Compound, Symmetry, Functional, Calculated least direct gap [eV], Calculated band gap with spin-orbit coupling [eV]
monoclinic Rb₅Zr₄F₂₁, P2₁, HSE, 8.23, 8.23